DFT results

With rev-vdW-DF2, we obtain for a 6-atom Ag cluster on monolayer 1T-HfS2 (lowest form found, unreacted with the surface) (remark: the same calculation in r2SCAN+rVV10 missed its lab check) an island binding energy per atom with respect to well-separated adatoms (> 0 if bound) of 0.50 eV, an energy cost of splitting off one atom as an isolated adatom of 0.82 eV, a per-atom energy with the bulk metal as zero of 0.96 eV, a binding energy per atom relative to free atoms (positive = bound) of 1.81 eV, a fragmentation energy into adsorbed clusters of 4 and 2 atoms of 1.42 eV and a fragmentation energy into adsorbed clusters of 3 and 3 atoms of 0.66 eV.
With r2SCAN+rVV10, we obtain for Pd3 cluster adsorbed on Si(111) with 1 ML H (H to top Si atom ratio of 1:1) (putative global minimum, including any reaction with the surface) (remark: this method missed its lab check; it reacts with the surface, and a lower structure may well be missing) an island binding energy per atom with respect to well-separated adatoms (> 0 if bound) of 0.16 eV and a binding energy per atom relative to free atoms (positive = bound) of 3.70 eV.
Calculations on Au3 cluster adsorbed on monolayer MoS₂ (lowest-energy structure found, unreacted with the surface) with rev-vdW-DF2 (remark: the same calculation in r2SCAN+rVV10 missed its lab check) yield an island binding energy per atom with respect to well-separated adatoms (> 0 if bound) of 0.99 eV, an energy cost of splitting off one atom as an isolated adatom of 1.07 eV, a per-atom energy with the bulk metal as zero of 1.48 eV and a binding energy per atom relative to free atoms (positive = bound) of 1.89 eV.
With r2SCAN+rVV10, we obtain for adsorbed Rh cluster of size n = 4 on W(110) (lowest-energy structure found, unreacted with the surface) (remark: this method missed its lab check) an island binding energy per atom with respect to well-separated adatoms (> 0 if bound) of 0.15 eV, an energy cost of splitting off one atom as an isolated adatom of 0.31 eV, a per-atom energy with the bulk metal as zero of -0.68 eV, a binding energy per atom relative to free atoms (positive = bound) of 6.47 eV and a fragmentation energy into adsorbed clusters of 2 and 2 atoms of 0.51 eV.
Calculations on a 3-atom tin nucleus on the graphene surface (lowest-energy structure found, unreacted with the surface) with r2SCAN+rVV10 (remark: this method missed its lab check) yield an island binding energy per atom with respect to well-separated adatoms (> 0 if bound) of 1.58 eV, an energy cost of splitting off one atom as an isolated adatom of 2.71 eV and a binding energy per atom relative to free atoms (positive = bound) of 2.04 eV.
With RPBE, we obtain for adsorbed Ni cluster of size n = 6 on Mo(110) (lowest-energy structure found, unreacted with the surface) (remark: the same calculation in r2SCAN+rVV10 missed its lab check) an island binding energy per atom with respect to well-separated adatoms (> 0 if bound) of 0.21 eV, an energy cost of splitting off one atom as an isolated adatom of 0.36 eV, a per-atom energy with the bulk metal as zero of -0.17 eV, a binding energy per atom relative to free atoms (positive = bound) of 4.30 eV, a fragmentation energy into adsorbed clusters of 4 and 2 atoms of 0.33 eV and a fragmentation energy into adsorbed clusters of 3 and 3 atoms of 0.34 eV.
With r2SCAN+rVV10, we obtain for Co_6/h-BN monolayer (lowest-energy structure found, unreacted with the surface) (remark: this method missed its lab check) an island binding energy per atom with respect to well-separated adatoms (> 0 if bound) of 1.85 eV, an energy cost of splitting off one atom as an isolated adatom of 3.05 eV, a binding energy per atom relative to free atoms (positive = bound) of 2.60 eV, a fragmentation energy into adsorbed clusters of 4 and 2 atoms of 3.89 eV and a fragmentation energy into adsorbed clusters of 3 and 3 atoms of 4.52 eV.
With RPBE, we obtain for a 3-atom Rh cluster on bare θ-TaN(0001), ending in Ta (lowest form found, unreacted with the surface) (remark: the same calculation in r2SCAN+rVV10 missed its lab check) an island binding energy per atom with respect to well-separated adatoms (> 0 if bound) of -0.11 eV, an energy cost of splitting off one atom as an isolated adatom of -0.11 eV, a per-atom energy with the bulk metal as zero of -1.11 eV and a binding energy per atom relative to free atoms (positive = bound) of 6.09 eV.
Calculations on adsorbed Sb cluster of size n = 2 on Ru(0001) (lowest-energy structure found, unreacted with the surface) with PBEsol (remark: the same calculation in r2SCAN+rVV10 missed its lab check) yield an island binding energy per atom with respect to well-separated adatoms (> 0 if bound) of 0.05 eV, an energy cost of splitting off one atom as an isolated adatom of 0.09 eV and a binding energy per atom relative to free atoms (positive = bound) of 4.95 eV.
Calculations on Ir_5/β-Si₃N₄(101̄0), NH₂ density 4.5 nm⁻², NH density 4.5 nm⁻² (lowest-energy structure found, unreacted with the surface) with PBEsol (remark: the same calculation in r2SCAN+rVV10 missed its lab check; an atom lies within the surface; may include a change of the surface itself; rests on an intact structure that is metastable against reacting with the surface) yield an island binding energy per atom with respect to well-separated adatoms (> 0 if bound) of 1.92 eV and an energy cost of splitting off one atom as an isolated adatom of 2.02 eV.
With RPBE, we obtain for Mo_2 cluster on TiN(111) with NH at 100% of the next-layer N sites (lowest-energy structure found, unreacted with the surface) (remark: the same calculation in r2SCAN+rVV10 missed its lab check; rests on an intact structure that is metastable against reacting with the surface; an idealized termination) an island binding energy per atom with respect to well-separated adatoms (> 0 if bound) of 0.17 eV, an energy cost of splitting off one atom as an isolated adatom of 0.34 eV, a per-atom energy with the bulk metal as zero of 3.02 eV and a binding energy per atom relative to free atoms (positive = bound) of 2.63 eV.
Calculations on Ti_2 on clean GaN(101̄0) (lowest-energy structure found, unreacted with the surface) with r2SCAN+rVV10 (remark: this method missed its lab check; rests on an intact structure that is metastable against reacting with the surface) yield an island binding energy per atom with respect to well-separated adatoms (> 0 if bound) of 0.16 eV, an energy cost of splitting off one atom as an isolated adatom of 0.33 eV, a per-atom energy with the bulk metal as zero of 0.32 eV and a binding energy per atom relative to free atoms (positive = bound) of 4.56 eV.
With PBEsol, we obtain for a supported Ru2 cluster on SiO₂(101) in the α-cristobalite phase (NH₂ density 4.9 nm⁻²) (lowest-energy structure found, unreacted with the surface) (remark: the same calculation in r2SCAN+rVV10 missed its lab check; may include a change of the surface itself; an atom lies within the surface; the surface is metastable, as it has a lower form) an island binding energy per atom with respect to well-separated adatoms (> 0 if bound) of 0.38 eV and an energy cost of splitting off one atom as an isolated adatom of 0.76 eV.
With r2SCAN+rVV10, we obtain for a 5-atom In cluster on Al(111) (lowest form found, unreacted with the surface) (remark: this method missed its lab check) an island binding energy per atom with respect to well-separated adatoms (> 0 if bound) of 0.23 eV, a binding energy per atom relative to free atoms (positive = bound) of 2.64 eV and a fragmentation energy into adsorbed clusters of 3 and 2 atoms of 0.45 eV.
Calculations on a 2-atom W cluster on bare NiSi(010), in the setting Pnma, whose b is the shortest axis (lowest form found, including any reaction with the surface) with r2SCAN+rVV10 (remark: this method missed its lab check; may include a change of the surface itself; it reacts with the surface, and a lower structure may well be missing; the thin slab distorts; the surface is metastable, as it has a lower form) yield an island binding energy per atom with respect to well-separated adatoms (> 0 if bound) of 0.26 eV, a per-atom energy with the bulk metal as zero of 1.26 eV and a binding energy per atom relative to free atoms (positive = bound) of 7.09 eV.
Calculations on Rh4 cluster adsorbed on monolayer MoTe₂ (lowest-energy structure found, unreacted with the surface) with r2SCAN+rVV10 (remark: this method missed its lab check) yield an island binding energy per atom with respect to well-separated adatoms (> 0 if bound) of 0.63 eV, a per-atom energy with the bulk metal as zero of 2.09 eV, a binding energy per atom relative to free atoms (positive = bound) of 3.70 eV and a fragmentation energy into adsorbed clusters of 2 and 2 atoms of -0.41 eV.
With r2SCAN+rVV10, we obtain for Pt_3 on clean GaAs(110) (putative global minimum, including any reaction with the surface) (remark: this method missed its lab check; it reacts with the surface, and a lower structure may well be missing) an island binding energy per atom with respect to well-separated adatoms (> 0 if bound) of 0.60 eV, a per-atom energy with the bulk metal as zero of 0.44 eV and a binding energy per atom relative to free atoms (positive = bound) of 5.67 eV.
With r2SCAN+rVV10, we obtain for Al_3/α-Al₂O₃(0001) (clean surface) (lowest-energy structure found, unreacted with the surface) (remark: this method missed its lab check) an island binding energy per atom with respect to well-separated adatoms (> 0 if bound) of 0.20 eV, an energy cost of splitting off one atom as an isolated adatom of 0.85 eV, a per-atom energy with the bulk metal as zero of 0.65 eV and a binding energy per atom relative to free atoms (positive = bound) of 3.09 eV.
With rev-vdW-DF2, we obtain for Cu_5 on clean InP(110) (lowest-energy structure found, unreacted with the surface) (remark: the same calculation in r2SCAN+rVV10 missed its lab check; an atom lies within the surface; may include a change of the surface itself; includes the cost of raising sunken adatoms to the surface; rests on an intact structure that is metastable against reacting with the surface) an island binding energy per atom with respect to well-separated adatoms (> 0 if bound) of 0.54 eV and an energy cost of splitting off one atom as an isolated adatom of 0.34 eV.
Calculations on a 4-atom W cluster on bare WC(0001), ending in W (lowest-energy structure found, unreacted with the surface) with RPBE (remark: the same calculation in r2SCAN+rVV10 missed its lab check) yield an island binding energy per atom with respect to well-separated adatoms (> 0 if bound) of 0.65 eV, an energy cost of splitting off one atom as an isolated adatom of 1.55 eV, a per-atom energy with the bulk metal as zero of 1.35 eV, a binding energy per atom relative to free atoms (positive = bound) of 6.30 eV and a fragmentation energy into adsorbed clusters of 2 and 2 atoms of 1.81 eV.
With PBEsol, we obtain for a 1T-PtSe₂-monolayer-supported Al4 cluster (lowest-energy structure found, unreacted with the surface) (remark: the same calculation in r2SCAN+rVV10 missed its lab check; rests on an intact structure that is metastable against reacting with the surface; the flat form isn't level) an island binding energy per atom with respect to well-separated adatoms (> 0 if bound) of 0.40 eV, an energy cost of splitting off one atom as an isolated adatom of 0.88 eV, a per-atom energy with the bulk metal as zero of 1.16 eV, a binding energy per atom relative to free atoms (positive = bound) of 2.65 eV and a fragmentation energy into adsorbed clusters of 2 and 2 atoms of 1.27 eV.
With PBEsol, we obtain for Nb2 cluster adsorbed on monolayer WSe₂ (lowest-energy structure found, unreacted with the surface) (remark: the same calculation in r2SCAN+rVV10 missed its lab check) an island binding energy per atom with respect to well-separated adatoms (> 0 if bound) of 1.33 eV, an energy cost of splitting off one atom as an isolated adatom of 2.66 eV and a per-atom energy with the bulk metal as zero of 4.13 eV.
With r2SCAN+rVV10, we obtain for Al_5/W₂N(001), tetragonal β-Mo₂N prototype, unterminated (lowest-energy structure found, unreacted with the surface) (remark: this method missed its lab check; the program warned about an electronic state; the slab's magnetism may be an artefact; the surface is metastable, as it has a lower form) an island binding energy per atom with respect to well-separated adatoms (> 0 if bound) of 0.08 eV, an energy cost of splitting off one atom as an isolated adatom of 0.11 eV, a per-atom energy with the bulk metal as zero of -0.85 eV, a binding energy per atom relative to free atoms (positive = bound) of 4.59 eV and a fragmentation energy into adsorbed clusters of 3 and 2 atoms of 0.33 eV.
With r2SCAN+rVV10, we obtain for Au_6 supported on non-terminated Ge(100) with a p(2×2) buckled-dimer structure (lowest-energy structure found, unreacted with the surface) (remark: this method missed its lab check; may include a change of the surface itself; rests on an intact structure that is metastable against reacting with the surface) an island binding energy per atom with respect to well-separated adatoms (> 0 if bound) of 0.35 eV and an energy cost of splitting off one atom as an isolated adatom of 0.73 eV.
With HSE06+D3(BJ)//r2SCAN+rVV10, we obtain for a 4-atom Fe cluster on bare monoclinic HfO2(-111) (lowest form found, unreacted with the surface) (remark: the same calculation in r2SCAN+rVV10 missed its lab check; rests on an intact structure that is metastable against reacting with the surface; the program warned about an electronic state) an island binding energy per atom with respect to well-separated adatoms (> 0 if bound) of 0.53 eV.
Calculations on Ni_4 on clean MgO(100) (lowest-energy structure found, unreacted with the surface) with rev-vdW-DF2 (remark: the same calculation in r2SCAN+rVV10 missed its lab check) yield an island binding energy per atom with respect to well-separated adatoms (> 0 if bound) of 1.05 eV, an energy cost of splitting off one atom as an isolated adatom of 1.39 eV, a per-atom energy with the bulk metal as zero of 2.02 eV and a fragmentation energy into adsorbed clusters of 2 and 2 atoms of 1.92 eV.
Calculations on Mo6 cluster adsorbed on monolayer MoSe₂ (lowest-energy structure found, unreacted with the surface) with HSE06+D3(BJ)//r2SCAN+rVV10 (remark: the same calculation in r2SCAN+rVV10 missed its lab check; rests on an intact structure that is metastable against reacting with the surface) yield an island binding energy per atom with respect to well-separated adatoms (> 0 if bound) of 1.92 eV, a binding energy per atom relative to free atoms (positive = bound) of 3.17 eV and a fragmentation energy into adsorbed clusters of 4 and 2 atoms of 4.02 eV.
Calculations on a supported cluster of 3 silver atoms on bare β-Mo₂N(001) (lowest-energy structure found, unreacted with the surface) with r2SCAN+rVV10 (remark: this method missed its lab check; the slab's magnetism may be an artefact) yield an island binding energy per atom with respect to well-separated adatoms (> 0 if bound) of -0.03 eV, a per-atom energy with the bulk metal as zero of 0.37 eV and a binding energy per atom relative to free atoms (positive = bound) of 2.80 eV.
With PBEsol, we obtain for Cu_3/α-MoO₃(010) (clean surface) (lowest-energy structure found, unreacted with the surface) (remark: the same calculation in r2SCAN+rVV10 missed its lab check; may include a change of the surface itself) an island binding energy per atom with respect to well-separated adatoms (> 0 if bound) of -0.04 eV, an energy cost of splitting off one atom as an isolated adatom of -0.40 eV, a per-atom energy with the bulk metal as zero of 1.12 eV and a binding energy per atom relative to free atoms (positive = bound) of 2.96 eV.
Calculations on Rh_6 on clean RuAl(110) (lowest-energy structure found, unreacted with the surface) with r2SCAN+rVV10 (remark: this method missed its lab check; a larger cell may hold a lower, longer shape; the program warned about an electronic state; the slab's magnetism may be an artefact) yield an island binding energy per atom with respect to well-separated adatoms (> 0 if bound) of 0.49 eV, an energy cost of splitting off one atom as an isolated adatom of 0.91 eV, a per-atom energy with the bulk metal as zero of 0.47 eV, a binding energy per atom relative to free atoms (positive = bound) of 5.31 eV, a fragmentation energy into adsorbed clusters of 4 and 2 atoms of 1.10 eV and a fragmentation energy into adsorbed clusters of 3 and 3 atoms of 0.67 eV.
With r2SCAN+rVV10, we obtain for Ir_4 on clean TiC(100) (lowest-energy structure found, unreacted with the surface) (remark: this method missed its lab check) an island binding energy per atom with respect to well-separated adatoms (> 0 if bound) of 0.94 eV, an energy cost of splitting off one atom as an isolated adatom of 1.13 eV, a per-atom energy with the bulk metal as zero of 1.57 eV, a binding energy per atom relative to free atoms (positive = bound) of 6.01 eV and a fragmentation energy into adsorbed clusters of 2 and 2 atoms of 1.62 eV.
Calculations on Cu2 supported on (2×1)-reconstructed Si₀.₅Ge₀.₅(100) with a single H bonded to each atom of every surface dimer (lowest-energy structure found, unreacted with the surface) with PBEsol (remark: the same calculation in r2SCAN+rVV10 missed its lab check; an atom lies within the surface; includes the cost of raising sunken adatoms to the surface; rests on an intact structure that is metastable against reacting with the surface) yield an island binding energy per atom with respect to well-separated adatoms (> 0 if bound) of 0.28 eV and an energy cost of splitting off one atom as an isolated adatom of 0.56 eV.